inverse spinel Fe3O4 was studied in rSCAN, where its density of states N(E) averaged over approximately EF ± 0.4 eV equals 0.477 states/eV per atom, its spin polarization near the Fermi level equals -73.43 % and its largest atomic spin magnetic moment equals 3.777 μ_B. Experiment gives it an ordered moment of 3.82 μB (for Fe, A site, polarized neutron diffraction).

L10 NiZn [P4/mmm] was studied in rSCAN, where its density of states N(E) averaged over approximately EF ± 0.2 eV equals 0.285 states/eV per atom and its average electron speed at the Fermi level equals 8.191 10⁵ m/s.